{"compound": "Ga2AlPAs2", "space_group": "Imm2", "method": "HLE16", "average high-frequency dielectric constant": 8.902, "static refractive index n(0) averaged over directions": 2.984}
{"compound": "ordered Cd0.25Zn0.75S0.25Te0.75", "space_group": "Amm2", "method": "GGA-PBEsol", "remark": "doubtful", "average high-frequency dielectric constant": 8.719, "static refractive index n(0) averaged over directions": 2.953}
{"compound": "ordered Mg0.5Hg0.5Se0.75S0.25", "space_group": "Pm", "method": "GGA-PBEsol", "remark": "doubtful", "average high-frequency dielectric constant": 8.149, "static refractive index n(0) averaged over directions": 2.855}
{"compound": "O8 Si1 Ti1 Zr2", "space_group": "Pm", "method": "GGA-PBEsol", "average high-frequency dielectric constant": 4.837, "static refractive index n(0) averaged over directions": 2.199}
{"compound": "N6 P1 Sb1 Zn4", "space_group": "Cm", "method": "GGA-PBEsol", "average high-frequency dielectric constant": 6.572, "static refractive index n(0) averaged over directions": 2.563}
{"compound": "Li1 Rh1 Sn1 Zr1", "space_group": "F-43m", "method": "N12", "average high-frequency dielectric constant": 18.32, "static refractive index n(0) averaged over directions": 4.280, "birefringence n_∥ − n_⊥ relative to the optic axis": 0.000}
{"compound": "Rb2KTaNb2O9", "space_group": "P3m1", "method": "N12", "average high-frequency dielectric constant": 4.982, "static refractive index n(0) averaged over directions": 2.232, "birefringence n_∥ − n_⊥ relative to the optic axis": -0.111}
{"compound": "Y2C3N6", "space_group": "C2/m", "method": "GGA-PBEsol", "average high-frequency dielectric constant": 4.645, "static refractive index n(0) averaged over directions": 2.155}